DFT results

compound; case; functional; remark; result
amorphous InGaZnO4 with one O atom replaced by F; O site coordinated by one Zn (1.97 Å), one Ga (2.01 Å) and two In (2.11, 2.54 Å) in the pristine host, Fermi level at CBM, relative to ½F2 and ½O2; HISS; "a learned potential made the glass; not checked against measurements; one site in one model"; charged-state formation energy (q = +1) -0.78 eV
interstitial F in amorphous In-Zn oxide (In:Zn = 1:1); at a site where it rests at charge -1 as a fluoride ion, with F bonded to Zn at 2.00 Å, Zn at 2.11 Å, Zn at 2.27 Å, Fermi level at the conduction band minimum, against ½F2; HSE06 hybrid DFT; "a learned potential made the glass; not checked against measurements; one site in one model"; charged-state formation energy (q = -1) -2.47 eV
Ru(cyclo[CCHCHCHCHCH])(chd) adsorbed on Ru(0001) precovered with 7.5 CO per nm²; 1.59 nm² cell, chd: 1,3-cyclohexadiene; r²SCAN+rVV10//rev-vdW-DF2; the same calculation in rev-vdW-DF2 missed its lab check on clean surfaces; "formation energy (reference species: Ru(s), CH4(g), H2(g)) 12.07 eV; adsorption energy penalty vs. the clean surface (positive = weaker binding) 0.65 eV"
Cu(111) with adsorbed CH2CC; -; rev-vdW-DF2; this method missed its lab check; formation energy relative to CH4(g) and H2(g) 5.03 eV
F_i defect in amorphous In-Ga-Zn oxide, cation ratio In:Ga:Zn = 1:1:2; site occupied as fluoride at defect charge -1, F lying 2.27 Å from one Zn and 2.29 and 2.31 Å from two In cations, electron chemical potential at the CBM, ½F2 reference state; r2SCAN meta-GGA; "a learned potential made the glass; not checked against measurements; one site in one model"; charged-state formation energy (q = -1) -3.26 eV
N_O in amorphous In-Ga oxide (In:Ga = 1:2); n-type limit (EF at the CBM), ½N2 and ½O2 reservoirs, O site with pre-defect bonds to Ga of 1.88, 1.94, 2.03 and 2.07 Å; r2SCAN meta-GGA; "a learned potential made the glass; not checked against measurements, and a related check on crystals missed; a single hole may be bound too weakly; one site in one model"; charged-state formation energy (q = 0) 5.14 eV
SiClOCH(CH2N(CH3)2)(CH3) adsorbed on Si-terminated NiSi2(111); -; RPBE//rev-vdW-DF2; the same calculation in rev-vdW-DF2 missed its lab check; formation energy (against CH4(g), NH3(g), H2O(g), SiH4(g), HCl(g) and H2(g)) 5.04 eV
Cl_i defect in amorphous In-Ga-Zn oxide, cation ratio In:Ga:Zn = 2:3:1; averaged across sites, EF at the CBM, relative to half the Cl2 energy; HISS; "a learned potential made the glass; not checked against measurements"; charged-state formation energy (q = -1) -1.09 eV
CH3N(CH2)NH2 adsorbed on Mo(110); -; rev-vdW-DF2; this method missed its lab check; formation energy relative to CH4(g), NH3(g) and H2(g) 1.53 eV
F at an interstitial site in amorphous Ga-Zn oxide (Ga:Zn = 1:5 at. ratio); site occupied as fluoride at defect charge -1, F lying 1.99 Å from one Ga and 2.13 and 2.19 Å from two Zn cations, electron chemical potential at the CBM, ½F2 reference state; HSE06 hybrid DFT; "a learned potential made the glass; not checked against measurements; one site in one model"; charged-state formation energy (q = -1) -3.19 eV
O vacancy near the interface of SiO2 on Si(001) under 1.5% biaxial tension; 2.7 Å into a-SiO2 from interface 1, 2 Si neighbors, EF = E_VBM(Si), O2 molecule reference; r2SCAN meta-GGA; "one site in one model; not checked against measurements"; "ΔHf (q = +1) 8.55 eV; ΔHf (q = 0) 5.70 eV"
F_O in amorphous Ga-Zn oxide (Ga:Zn = 2:1); O site originally coordinated by three Ga at 1.84, 1.86 and 1.87 Å, Fermi level at the CBM, relative to ½F2 and ½O2; HSE06 hybrid DFT; "a learned potential made the glass; not checked against measurements; one site in one model; the ion has left its site, so it's more like an interstitial near a neutral vacancy"; charged-state formation energy (q = -1) 0.73 eV
acac adsorbed on Al-terminated θ-CuAl2(001) precovered with 10.9 O per nm²; 1.83 nm² cell, acac: acetylacetonate; r²SCAN+rVV10//rev-vdW-DF2; "the same calculation in rev-vdW-DF2 missed its lab check on clean surfaces; the surface itself rearranges; the layer rearranges into a higher form than its reference, and a lower one may exist; an adsorbed state may be short-lived; the layer has a lower arrangement that the search missed"; formation energy relative to CH4(g), H2O(g) and H2(g) 2.93 eV
oxygen vacancy (V_O) in the vicinity of the Al2O3/Si(001) interface; 2.8 Å into the amorphous Al2O3 from interface 1, the upper (001) face of Si against Al2O3, at a site bonded to 3 Al, Fermi level at the VBM of Si, against O2 molecules; HSE06 hybrid DFT; "one site in one model; a nearby site is lower; a lower state of another sort isn't counted; a lower structure may be missing; not checked against measurements"; ΔHf (q = +2) 4.82 eV
Al(C2H5)Cp adsorbed on Al/Co-terminated CoAl(110); -; optB88-vdW//rev-vdW-DF2; the same calculation in rev-vdW-DF2 missed its lab check; formation energy (reference species: Al(s), CH4(g), H2(g)) 4.34 eV
Ir adatom on the (311) surface of fcc Ir; without surface reconstruction; DFT (PBEsol); not checked against measurements; formation energy relative to the bulk 0.60 eV
N_O in amorphous In-Zn oxide (In:Zn = 1:3); O site with nearest neighbors before doping at 1.95, 1.99, 2.04 Å (Zn) and 2.08 Å (In), EC − EF = 0, energies referred to ½N2 and ½O2; HISS; "a learned potential made the glass; not checked against measurements, and a related check on crystals missed; one site in one model; may include the glass's own relaxation"; "charged-state formation energy (q = +1) 5.64 eV; charged-state formation energy (q = -1) 3.85 eV"
SiBrI adsorbate on the silicon-terminated (112) face of tetragonal-phase MoSi2; -; rev-vdW-DF2; this method missed its lab check; formation energy (gas-phase reference states: HBr, SiH4, HI, H2) -2.47 eV
O vacancy near the interface of amorphous HfO2 on single-layer WS2; a-HfO2, distance to interface 1: 3.2 Å, site coordination: 3 Hf, EF = E_VBM(ML WS2), reference: O2 molecule; r²SCAN+rVV10; "one site in one model; not checked against measurements"; "ΔHf (q = +1) 4.23 eV; ΔHf (q = 0) 6.61 eV"
N on O's site in amorphous In-Ga oxide (In:Ga = 1:1); at an O site originally bonded to Ga at 1.90 Å, Ga at 1.92 Å, In at 2.24 Å, Fermi level at the conduction band minimum, against ½N2 and ½O2; HSE06 hybrid DFT; "a learned potential made the glass; not checked against measurements, and a related check on crystals missed; one site in one model; may include the glass's own relaxation"; charged-state formation energy (q = -1) 3.41 eV
CH3CH2C on Ni/Si-terminated NiSi(111); -; rev-vdW-DF2; this method missed its lab check; formation energy relative to CH4(g) and H2(g) 2.07 eV
star-C4 adsorbed on Si-terminated MnP-type RhSi(011) (axes b < a < c); star-C4: three bare carbon atoms around a fourth; RPBE//rev-vdW-DF2; the same calculation in rev-vdW-DF2 missed its lab check; formation energy relative to CH4(g) and H2(g) 10.93 eV
Co(0001) with adsorbed CHCCH2O; -; RPBE//rev-vdW-DF2; the same calculation in rev-vdW-DF2 missed its lab check; formation energy relative to CH4(g), H2O(g) and H2(g) 4.75 eV
CH3O adsorbed on Rh(111) precovered with 3.0 CH2CHCH2 per nm²; 1.01 nm² cell; optB88-vdW//rev-vdW-DF2; the same calculation in rev-vdW-DF2 missed its lab check on clean surfaces; "formation energy relative to CH4(g), H2O(g) and H2(g) 0.92 eV; adsorption energy penalty vs. the clean surface (positive = weaker binding) 0.15 eV"